First-principles data

## ZnGaS₂Cl (space group P2/m, No. 10)
revPBE results
calculated E_g (direct): 1.109 eV

## Ba₂NF (space group P-3m1, No. 164)
PBE results
electron band mass: 0.69 m0